Relaxed structures from a DFT study of interstitial Cl at the 1/2⟨111⟩ 71° mixed dislocation in Ta (Im-3m)

They can include metastable forms and reference structures, such as a clean host or a free molecule. Learned potentials proposed many of the starting structures, and made any amorphous part.

The defect in the dipole's cell (ClTa414), relaxed in PBEsol with the first 225 atoms held:
415
Lattice="30.8487 0 -0.4737 1.2608 27.9065 0.4453 0 0 8.5265" pbc="T T T"
Ta 30.353 10.195 -0.191
Ta 22.396 5.496 -0.124
Ta 30.56 5.538 -0.113
Ta 26.447 7.771 -0.126
Ta 18.468 7.927 -0.065
Ta 22.48 10.155 -0.084
Ta 14.782 10.532 0.032
Ta 7.152 10.682 0.148
Ta 10.999 13.112 0.087
Ta 7.092 15.407 0.147
Ta 3.541 8.005 0.234
Ta 10.897 8.396 0.165
Ta 3.28 12.8 0.208
Ta 4.018 3.467 0.433
Ta 8.194 5.916 0.442
Ta 8.321 1.388 0.553
Ta 12.544 3.618 0.685
Ta 25.112 5.465 0.83
Ta 16.938 5.655 0.817
Ta 29.119 7.811 0.797
Ta 25.105 10.104 0.831
Ta 29.246 3.231 0.864
Ta 21.11 7.844 0.857
Ta 17.312 10.373 0.935
Ta 13.34 8.198 1.018
Ta 13.573 13.009 0.996
Ta 9.647 20.142 1.04
Ta 5.534 22.376 1.026
Ta 9.606 24.735 1.019
Ta 5.402 26.893 0.951
Ta 6.077 8.172 1.098
Ta 9.707 10.812 1.052
Ta 5.829 12.969 1.112
Ta 9.69 15.467 1.05
Ta 5.74 17.719 1.105
Ta 2.086 10.318 1.183
Ta 1.963 15.114 1.179
Ta 2.459 5.63 1.303
Ta 2.677 1.157 1.415
Ta 6.875 3.611 1.431
Ta 11.108 1.388 1.567
Ta 15.388 3.482 1.689
Ta 11.217 5.923 1.664
Ta 27.736 10.117 1.745
Ta 27.831 5.48 1.782
Ta 19.676 5.563 1.765
Ta 23.771 7.785 1.788
Ta 19.88 10.25 1.843
Ta 15.867 8.04 1.885
Ta 8.526 8.387 1.937
Ta 16.119 12.861 1.906
Ta 4.061 24.584 1.924
Ta 8.203 26.988 1.936
Ta 12.26 10.707 1.957
Ta 8.401 13.1 2.016
Ta 12.291 15.434 1.957
Ta 8.356 17.796 2.011
Ta 4.319 20.026 2.043
Ta 8.263 22.433 1.974
Ta 12.353 24.729 1.994
Ta 4.626 10.489 2.079
Ta 0.728 12.636 2.148
Ta 4.515 15.278 2.082
Ta 0.925 7.888 2.187
Ta 1.184 3.33 2.306
Ta 5.258 5.752 2.266
Ta 5.515 1.293 2.397
Ta 9.711 3.66 2.478
Ta 22.396 5.496 2.718
Ta 30.56 5.538 2.73
Ta 14.147 5.773 2.69
Ta 26.447 7.771 2.716
Ta 30.353 10.195 2.651
Ta 18.468 7.927 2.778
Ta 22.48 10.155 2.758
Ta 14.782 10.532 2.874
Ta 10.998 13.112 2.929
Ta 10.988 17.809 2.925
Ta 10.982 22.448 2.926
Ta 6.848 24.683 2.892
Ta 10.978 27.022 2.926
Ta 10.897 8.396 3.007
Ta 7.152 10.682 2.99
Ta 7.092 15.407 2.989
Ta 3.157 17.596 3.046
Ta 6.974 20.103 2.959
Ta 3.541 8.005 3.076
Ta 3.28 12.8 3.051
Ta 4.018 3.467 3.275
Ta 8.194 5.916 3.284
Ta 8.321 1.388 3.396
Ta 12.544 3.618 3.527
Ta 29.119 7.81 3.639
Ta 29.246 3.231 3.706
Ta 25.112 5.465 3.672
Ta 16.938 5.655 3.659
Ta 21.11 7.844 3.699
Ta 25.105 10.104 3.673
Ta 17.312 10.373 3.777
Ta 13.573 13.009 3.838
Ta 5.402 26.893 3.793
Ta 6.078 8.172 3.94
Ta 13.341 8.199 3.86
Ta 9.707 10.812 3.894
Ta 9.69 15.466 3.893
Ta 5.74 17.719 3.947
Ta 9.647 20.142 3.882
Ta 5.534 22.376 3.869
Ta 9.606 24.735 3.861
Ta 2.086 10.318 4.026
Ta 5.829 12.969 3.954
Ta 1.963 15.114 4.021
Ta 2.459 5.63 4.145
Ta 2.677 1.157 4.257
Ta 6.875 3.611 4.273
Ta 11.108 1.388 4.409
Ta 15.388 3.482 4.531
Ta 11.216 5.923 4.506
Ta 27.831 5.48 4.624
Ta 19.676 5.563 4.607
Ta 23.771 7.785 4.63
Ta 27.736 10.117 4.587
Ta 15.867 8.04 4.727
Ta 19.88 10.25 4.685
Ta 16.119 12.861 4.748
Ta 8.527 8.387 4.779
Ta 12.26 10.707 4.799
Ta 12.291 15.434 4.799
Ta 8.263 22.433 4.816
Ta 4.061 24.584 4.767
Ta 12.353 24.729 4.836
Ta 8.203 26.988 4.778
Ta 4.626 10.489 4.921
Ta 8.401 13.1 4.858
Ta 4.515 15.278 4.924
Ta 8.356 17.796 4.853
Ta 4.319 20.026 4.885
Ta 0.925 7.888 5.029
Ta 0.728 12.636 4.99
Ta 1.184 3.33 5.148
Ta 5.258 5.752 5.108
Ta 5.515 1.293 5.239
Ta 9.711 3.66 5.32
Ta 14.147 5.773 5.532
Ta 30.353 10.195 5.493
Ta 22.396 5.496 5.561
Ta 30.56 5.538 5.572
Ta 26.447 7.771 5.558
Ta 18.468 7.927 5.62
Ta 22.48 10.155 5.601
Ta 14.782 10.532 5.716
Ta 6.848 24.683 5.734
Ta 10.897 8.396 5.849
Ta 7.152 10.682 5.833
Ta 10.999 13.113 5.771
Ta 7.092 15.407 5.831
Ta 10.988 17.809 5.767
Ta 6.974 20.103 5.801
Ta 10.982 22.448 5.768
Ta 10.978 27.022 5.768
Ta 3.541 8.005 5.918
Ta 3.28 12.8 5.893
Ta 3.157 17.596 5.889
Ta 4.018 3.467 6.117
Ta 8.194 5.916 6.127
Ta 8.321 1.388 6.238
Ta 12.544 3.618 6.369
Ta 29.246 3.231 6.548
Ta 25.112 5.465 6.514
Ta 16.938 5.655 6.501
Ta 21.11 7.843 6.541
Ta 29.119 7.811 6.482
Ta 25.105 10.104 6.515
Ta 17.312 10.373 6.619
Ta 5.402 26.893 6.635
Ta 13.341 8.198 6.702
Ta 9.707 10.812 6.736
Ta 13.573 13.009 6.68
Ta 9.69 15.467 6.735
Ta 9.647 20.142 6.724
Ta 5.534 22.376 6.711
Ta 9.606 24.735 6.703
Ta 6.077 8.172 6.782
Ta 5.829 12.969 6.796
Ta 5.74 17.719 6.789
Ta 2.086 10.318 6.868
Ta 1.963 15.114 6.864
Ta 2.459 5.63 6.987
Ta 2.677 1.157 7.099
Ta 6.875 3.611 7.115
Ta 11.108 1.388 7.251
Ta 11.217 5.923 7.347
Ta 15.388 3.482 7.373
Ta 19.676 5.563 7.45
Ta 27.736 10.117 7.43
Ta 27.831 5.48 7.467
Ta 23.771 7.785 7.473
Ta 19.88 10.25 7.527
Ta 15.867 8.04 7.57
Ta 8.527 8.387 7.621
Ta 12.26 10.707 7.641
Ta 16.119 12.861 7.591
Ta 12.291 15.434 7.642
Ta 4.061 24.584 7.609
Ta 8.203 26.988 7.62
Ta 8.401 13.1 7.7
Ta 8.356 17.796 7.695
Ta 4.319 20.026 7.727
Ta 8.263 22.433 7.659
Ta 12.353 24.729 7.678
Ta 4.626 10.49 7.763
Ta 0.728 12.636 7.832
Ta 4.515 15.278 7.767
Ta 0.925 7.888 7.871
Ta 1.184 3.33 7.99
Ta 5.258 5.752 7.95
Ta 5.515 1.293 8.081
Ta 9.712 3.66 8.162
Ta 14.147 5.772 8.374
Ta 10.988 17.809 8.61
Ta 6.974 20.103 8.643
Ta 10.982 22.448 8.611
Ta 6.848 24.683 8.577
Ta 10.978 27.022 8.611
Ta 3.157 17.596 8.731
Ta 22.348 0.913 -0.154
Ta 18.216 3.344 -0.179
Ta 30.259 14.954 -0.206
Ta 26.483 3.182 -0.1
Ta 26.408 12.451 -0.142
Ta 22.51 14.862 -0.081
Ta 30.701 1.039 -0.036
Ta 18.654 12.697 -0.021
Ta 14.861 15.325 0.033
Ta 19.054 22.254 0.109
Ta 19.368 26.747 0.216
Ta 23.579 24.245 0.295
Ta 27.794 26.547 0.382
Ta 28.338 22.055 0.564
Ta 16.74 1.163 0.715
Ta 28.92 17.268 0.748
Ta 25.105 0.887 0.842
Ta 20.989 3.237 0.793
Ta 29.003 12.515 0.765
Ta 25.099 14.799 0.821
Ta 25.05 19.457 0.799
Ta 21.218 12.561 0.891
Ta 17.411 15.182 0.945
Ta 21.247 17.29 0.904
Ta 13.596 17.754 1.001
Ta 17.561 19.975 0.99
Ta 13.684 22.421 1.037
Ta 1.293 24.488 0.959
Ta 1.713 19.895 1.134
Ta 17.848 24.583 1.108
Ta 13.745 26.989 1.081
Ta 21.679 22.098 1.25
Ta 22.207 26.587 1.199
Ta 26.468 24.249 1.325
Ta 30.619 26.663 1.371
Ta 30.966 22.176 1.515
Ta 19.566 1.019 1.697
Ta 27.688 14.835 1.729
Ta 31.451 17.431 1.661
Ta 27.466 19.628 1.718
Ta 27.884 0.94 1.829
Ta 23.735 3.179 1.768
Ta 23.809 12.47 1.796
Ta 23.804 17.166 1.788
Ta 19.956 15.017 1.86
Ta 16.182 17.654 1.918
Ta 20.126 19.811 1.906
Ta 12.309 20.128 1.968
Ta 16.382 22.36 1.998
Ta 20.661 24.457 2.118
Ta 16.536 26.897 2.072
Ta 24.983 26.502 2.207
Ta 25.199 21.983 2.344
Ta 29.316 24.368 2.352
Ta 13.906 1.3 2.572
Ta 30.256 14.962 2.634
Ta 29.967 19.761 2.594
Ta 22.347 0.91 2.69
Ta 26.482 3.181 2.742
Ta 18.216 3.343 2.663
Ta 26.41 12.454 2.701
Ta 26.381 17.142 2.674
Ta 22.675 19.647 2.735
Ta 30.698 1.035 2.806
Ta 18.656 12.699 2.822
Ta 22.519 14.87 2.762
Ta 18.742 17.514 2.836
Ta 2.593 26.777 2.823
Ta 14.864 15.327 2.874
Ta 14.955 20.07 2.901
Ta 2.818 22.278 2.935
Ta 19.106 22.256 2.96
Ta 15.092 24.682 2.97
Ta 23.561 24.253 3.114
Ta 19.368 26.753 3.06
Ta 27.773 26.541 3.218
Ta 28.094 22.052 3.366
Ta 16.739 1.165 3.557
Ta 20.99 3.239 3.636
Ta 29.003 12.517 3.607
Ta 28.922 17.26 3.585
Ta 25.109 19.474 3.641
Ta 25.107 0.889 3.684
Ta 21.219 12.563 3.733
Ta 25.102 14.8 3.663
Ta 21.278 17.331 3.742
Ta 17.418 15.186 3.787
Ta 13.598 17.754 3.842
Ta 17.583 19.974 3.829
Ta 1.285 24.477 3.807
Ta 13.688 22.422 3.88
Ta 13.745 26.99 3.922
Ta 1.693 19.902 3.971
Ta 21.931 22.108 3.973
Ta 17.866 24.583 3.952
Ta 22.207 26.588 4.043
Ta 26.438 24.228 4.154
Ta 30.602 26.646 4.21
Ta 30.915 22.172 4.35
Ta 19.566 1.02 4.54
Ta 31.451 17.432 4.499
Ta 23.737 3.18 4.61
Ta 23.809 12.472 4.637
Ta 27.689 14.835 4.569
Ta 23.812 17.162 4.633
Ta 27.521 19.579 4.594
Ta 27.887 0.942 4.67
Ta 19.961 15.023 4.7
Ta 20.162 19.84 4.739
Ta 16.185 17.655 4.76
Ta 12.311 20.127 4.809
Ta 16.387 22.359 4.833
Ta 20.686 24.432 4.938
Ta 16.54 26.898 4.915
Ta 24.942 21.989 5.057
Ta 24.995 26.504 5.053
Ta 29.314 24.344 5.188
Ta 13.908 1.299 5.413
Ta 30.008 19.749 5.438
Ta 22.347 0.908 5.533
Ta 18.218 3.344 5.505
Ta 26.409 12.45 5.542
Ta 30.258 14.956 5.479
Ta 26.372 17.132 5.516
Ta 30.7 1.038 5.646
Ta 26.481 3.18 5.586
Ta 22.516 14.87 5.602
Ta 22.685 19.633 5.559
Ta 18.657 12.702 5.663
Ta 14.863 15.326 5.715
Ta 18.737 17.508 5.671
Ta 14.953 20.069 5.74
Ta 2.591 26.773 5.663
Ta 2.811 22.278 5.773
Ta 19.066 22.254 5.78
Ta 15.096 24.683 5.813
Ta 23.579 24.278 5.931
Ta 19.373 26.755 5.903
Ta 27.802 26.555 6.054
Ta 28.152 22.034 6.179
Ta 16.743 1.162 6.399
Ta 29.001 12.515 6.45
Ta 28.923 17.251 6.422
Ta 25.108 0.886 6.528
Ta 20.992 3.235 6.478
Ta 25.098 14.795 6.505
Ta 25.143 19.502 6.465
Ta 21.218 12.56 6.574
Ta 17.413 15.184 6.628
Ta 21.263 17.322 6.581
Ta 1.296 24.477 6.646
Ta 13.597 17.754 6.683
Ta 17.564 19.97 6.669
Ta 21.722 22.105 6.692
Ta 13.684 22.421 6.722
Ta 1.711 19.897 6.812
Ta 17.865 24.589 6.793
Ta 13.745 26.99 6.764
Ta 22.213 26.575 6.891
Ta 26.502 24.296 6.961
Ta 30.623 26.655 7.053
Ta 30.947 22.174 7.18
Ta 31.455 17.426 7.344
Ta 19.571 1.013 7.381
Ta 27.689 14.833 7.414
Ta 27.562 19.54 7.437
Ta 27.887 0.938 7.515
Ta 23.738 3.179 7.452
Ta 23.806 12.468 7.482
Ta 19.951 15.013 7.538
Ta 23.797 17.152 7.47
Ta 16.176 17.65 7.603
Ta 20.105 19.826 7.57
Ta 12.307 20.128 7.651
Ta 16.378 22.361 7.683
Ta 20.672 24.435 7.787
Ta 16.536 26.899 7.756
Ta 24.988 26.499 7.908
Ta 25.844 21.915 8.005
Ta 29.357 24.379 8.025
Ta 13.906 1.3 8.256
Ta 30.028 19.746 8.287
Cl 23.495 21.82 8.256
Ta 26.365 17.137 8.365
Ta 22.565 19.536 8.419
Ta 18.723 17.503 8.514
Ta 2.595 26.776 8.506
Ta 14.949 20.066 8.584
Ta 2.82 22.28 8.615
Ta 15.091 24.684 8.655

The defect in the perfect supercell (ClTa216), relaxed in PBEsol with the first 30 atoms held:
217
Lattice="21.4369 0 -0.9474 12.0583 20.8855 0 0 0 8.5265" pbc="T T T"
Ta 12.058 11.603 0
Ta 24.117 13.924 0
Ta 10.719 9.283 0.947
Ta 6.699 11.603 0.947
Ta 14.738 11.603 0.947
Ta 18.757 13.924 0.947
Ta 26.796 13.924 0.947
Ta 22.777 16.244 0.947
Ta 9.379 11.603 1.895
Ta 21.437 13.924 1.895
Ta 12.058 11.603 2.842
Ta 24.117 13.924 2.842
Ta 10.719 9.283 3.79
Ta 6.699 11.603 3.79
Ta 14.738 11.603 3.79
Ta 18.757 13.924 3.79
Ta 26.796 13.924 3.79
Ta 22.777 16.244 3.79
Ta 9.379 11.603 4.737
Ta 21.437 13.924 4.737
Ta 12.058 11.603 5.684
Ta 24.117 13.924 5.684
Ta 10.719 9.283 6.632
Ta 6.699 11.603 6.632
Ta 14.738 11.603 6.632
Ta 18.757 13.924 6.632
Ta 26.796 13.924 6.632
Ta 22.777 16.244 6.632
Ta 9.379 11.603 7.579
Ta 21.437 13.924 7.579
Ta 4.165 2.319 -0.002
Ta 12.046 2.322 0.002
Ta 8.057 4.658 -0.008
Ta 16.023 4.669 0.024
Ta 12.051 6.973 0.005
Ta 20.089 6.99 0.014
Ta 8.042 9.29 -0.003
Ta 16.074 9.295 0.004
Ta 24.114 9.291 -0.003
Ta 20.098 11.609 0.001
Ta 8.038 13.916 0.003
Ta 16.077 13.919 -0.002
Ta 12.058 16.235 0
Ta 20.101 16.237 -0.003
Ta 28.133 16.231 0.005
Ta 16.09 18.55 -0.014
Ta 24.11 18.554 0.004
Ta 12.057 20.808 0.001
Ta 20.117 20.867 -0.01
Ta 28.08 20.86 0.022
Ta 19.631 2.313 0.331
Ta 6.745 2.32 0.94
Ta 10.713 4.649 0.949
Ta 2.723 4.663 0.916
Ta 6.71 6.98 0.938
Ta 22.776 6.965 0.933
Ta 26.796 9.29 0.942
Ta 22.777 11.608 0.946
Ta 10.719 13.918 0.948
Ta 14.734 16.239 0.945
Ta 18.77 18.547 0.937
Ta 14.779 20.863 0.917
Ta 22.774 20.877 0.949
Ta 14.683 2.321 0.96
Ta 18.669 4.733 1.018
Ta 14.721 6.979 0.956
Ta 18.762 9.292 0.95
Ta 10.707 18.534 0.962
Ta 26.78 18.548 0.955
Ta 30.722 20.789 1.019
Ta 1.402 2.321 1.918
Ta 9.386 2.32 1.895
Ta 5.381 4.663 1.872
Ta 13.372 4.657 1.904
Ta 21.419 4.658 1.912
Ta 9.38 6.971 1.893
Ta 17.399 6.992 1.92
Ta 25.459 6.976 1.875
Ta 13.394 9.29 1.898
Ta 21.44 9.286 1.896
Ta 17.418 11.608 1.896
Ta 25.455 11.606 1.893
Ta 13.397 13.919 1.894
Ta 9.382 16.233 1.899
Ta 17.417 16.238 1.889
Ta 25.453 16.237 1.899
Ta 29.455 18.533 1.921
Ta 13.394 18.562 1.88
Ta 21.441 18.556 1.893
Ta 17.439 20.863 1.871
Ta 25.432 20.871 1.903
Ta 33.474 20.868 1.91
Ta 17.312 2.32 1.964
Ta 4.069 2.321 2.807
Ta 12.049 2.321 2.845
Ta 8.047 4.651 2.836
Ta 12.052 6.972 2.847
Ta 8.039 9.289 2.84
Ta 16.075 9.294 2.85
Ta 24.114 9.291 2.836
Ta 20.098 11.608 2.845
Ta 8.04 13.919 2.844
Ta 16.076 13.923 2.84
Ta 12.06 16.241 2.843
Ta 20.098 16.238 2.839
Ta 16.08 18.551 2.822
Ta 24.112 18.555 2.846
Ta 20.108 20.874 2.835
Ta 16.043 4.67 2.872
Ta 20.097 6.969 2.859
Ta 28.135 16.231 2.85
Ta 28.1 20.856 2.873
Ta 20.057 2.323 2.953
Ta 2.702 4.655 3.738
Ta 14.76 20.873 3.737
Ta 6.716 2.32 3.781
Ta 14.721 2.321 3.798
Ta 10.718 4.648 3.79
Ta 18.736 4.655 3.842
Ta 6.705 6.976 3.778
Ta 14.731 6.975 3.801
Ta 22.779 6.97 3.772
Ta 18.76 9.288 3.796
Ta 26.798 9.296 3.782
Ta 22.776 11.609 3.787
Ta 10.719 13.918 3.792
Ta 14.735 16.239 3.784
Ta 10.716 18.557 3.807
Ta 18.765 18.552 3.778
Ta 26.791 18.551 3.801
Ta 22.778 20.879 3.79
Ta 30.793 20.872 3.842
Ta 1.38 2.319 4.626
Ta 9.388 2.32 4.734
Ta 5.395 4.671 4.707
Ta 13.388 4.652 4.744
Ta 21.459 4.659 4.721
Ta 9.384 6.972 4.733
Ta 13.397 9.289 4.74
Ta 21.436 9.286 4.736
Ta 17.419 11.604 4.739
Ta 25.455 11.608 4.736
Ta 13.398 13.919 4.734
Ta 9.381 16.236 4.743
Ta 17.421 16.233 4.729
Ta 25.456 16.239 4.74
Ta 13.398 18.558 4.721
Ta 21.444 18.555 4.732
Ta 17.452 20.857 4.707
Ta 25.448 20.876 4.743
Ta 17.369 2.321 4.772
Ta 17.416 6.976 4.758
Ta 29.474 18.551 4.757
Ta 4.124 2.321 5.615
Ta 12.051 2.321 5.684
Ta 20.036 2.32 5.661
Ta 8.063 4.655 5.676
Ta 16.057 4.665 5.709
Ta 4.04 6.994 5.658
Ta 12.055 6.971 5.687
Ta 20.101 6.965 5.699
Ta 8.043 9.29 5.681
Ta 16.078 9.289 5.69
Ta 24.113 9.294 5.68
Ta 20.098 11.608 5.686
Ta 8.04 13.921 5.687
Ta 16.077 13.919 5.683
Ta 12.055 16.242 5.683
Ta 20.102 16.237 5.681
Ta 28.136 16.237 5.69
Ta 16.097 18.534 5.66
Ta 24.116 18.556 5.687
Ta 12.077 20.869 5.668
Ta 20.123 20.87 5.676
Ta 28.115 20.864 5.708
Ta 6.754 2.32 6.62
Ta 14.693 2.322 6.64
Ta 10.722 4.65 6.63
Ta 2.774 4.739 6.561
Ta 6.716 6.979 6.624
Ta 14.726 6.98 6.643
Ta 22.788 6.993 6.617
Ta 18.762 9.288 6.635
Ta 26.799 9.296 6.627
Ta 22.776 11.61 6.631
Ta 10.718 13.919 6.633
Ta 14.734 16.235 6.629
Ta 18.775 18.548 6.624
Ta 26.786 18.547 6.642
Ta 10.72 18.561 6.646
Ta 14.827 20.794 6.562
Ta 22.782 20.878 6.63
Ta 18.716 4.664 6.662
Ta 30.773 20.864 6.663
Ta 1.806 2.328 7.248
Ta 9.391 2.32 7.577
Ta 17.271 2.322 7.581
Cl 21.437 2.321 7.579
Ta 5.415 4.667 7.557
Ta 13.379 4.66 7.589
Ta 21.439 4.72 7.579
Ta 9.385 6.973 7.575
Ta 17.406 6.976 7.593
Ta 13.395 9.29 7.582
Ta 21.437 9.292 7.58
Ta 17.418 11.608 7.581
Ta 25.457 11.611 7.577
Ta 13.398 13.918 7.578
Ta 9.381 16.236 7.582
Ta 17.421 16.232 7.576
Ta 25.454 16.237 7.582
Ta 13.406 18.537 7.565
Ta 29.463 18.548 7.59
Ta 21.445 18.554 7.575
Ta 17.473 20.858 7.556
Ta 25.438 20.869 7.588
Ta 4.033 6.979 8.515
